Simulation summary

Q: What does r2SCAN meta-GGA give for LaPd2Al (P63/mmc)?
A: The density of states within about 0.2 eV of the Fermi energy is 0.525 states/eV per atom.

Task: estimate the rVV10 result for InGaSSe (P63mc) (under +0.75% shear between [1-100] and [0001]).
Answer: lowest zone-centre optic mode frequency (negative when imaginary) 17.37 cm-1

Q: What does DFT (PBEsol) give for In2Al3As5 (I-4m2) (external pressure of 2 GPa)?
A: The calculated electronic band gap is 1.01 eV.

Task: estimate the rVV10 result for 1T-MnSe2 (P-3m1) (+2.25% biaxial strain in the (0001) plane).
Answer: density of states within about 0.2 eV of the Fermi energy 0.488 states/eV per atom, mean carrier speed at the Fermi energy 2.951 10⁵ m/s, spin polarization around the Fermi energy -6.09 %, largest single-site spin moment (m_max) 3.134 μ_B, ΔE vs. the undeformed cell 4.829 meV/atom and average in-plane normal stress (+ tensile, − compressive) 1.744 GPa
Measurements on unstrained MnSe2 (pyrite, Pa-3) find an ordered moment of 5 μB (for Mn).

Task: estimate the rVV10 result for Ca2PbCl6 (C2/m).
Answer: lowest zone-centre optic mode frequency (negative when imaginary) 20.73 cm-1

Q: What does HSE06 hybrid DFT give for AuNi3 (Pm-3m)?
A: The atomic volume is 12.6 Å3/atom.

Task: estimate the DFT (PBEsol) result for MgZn3Te4 (P-43m).
Answer: ε(0) 10.7

Task: estimate the rev-vdW-DF2 result for InGeTe2 (R-3m) ((0001) biaxial strain, ε = -1.5%) (remark: without LO-TO splitting).
Answer: top zone-centre optical mode 145 cm-1

Task: estimate the DFT (PBEsol) result for VTa2Mo (P4/mmm).
Answer: density of states within about 0.2 eV of the Fermi energy 1.194 states/eV per atom, mean carrier speed at the Fermi energy 4.688 10⁵ m/s, arithmetic mean of the Voigt and Reuss shear moduli 50.18 GPa, Young's modulus (Voigt–Reuss–Hill average) 139.9 GPa, C11 331.2 GPa and C12 164.7 GPa

Task: estimate the HISS result for BaPdGe3 (Fmm2).
Answer: density of states within about 0.4 eV of the Fermi energy 0.282 states/eV per atom

Task: estimate the PET-OMAD-S (machine-learned potential) result for Al3PSb2 (P3m1) (+1.6% uniaxial deformation along [0001]).
Answer: ΔE vs. the undeformed cell 2.020 meV/atom and longitudinal stress in uniaxial tension (+) or compression (−) 1.563 GPa

Task: estimate the PET-OMat-S (machine-learned potential) result for VWMo2Si8 (Pmmm).
Answer: atomic volume 13.4 Å3/atom

Task: estimate the DFT (PBEsol) result for Pt4Sn3SiS4 (P1).
Answer: v_L (polycrystal) 4.835 km s⁻¹, polycrystalline transverse sound velocity 2.638 km s⁻¹ and Debye temperature derived from elastic moduli 332.3 K

Task: estimate the GW (G0W0@r2SCAN) result for Li3ReO4 (I-42m) (external pressure of 10 GPa).
Answer: calculated electronic band gap 2.00 eV

Task: estimate the r2SCAN meta-GGA result for Zn2AlGaP2O2 (Pc).
Answer: enthalpy of formation -1.10 eV/atom

Task: estimate the N12 result for KCu3O2 (P2).
Answer: atomic volume 16.0 Å3/atom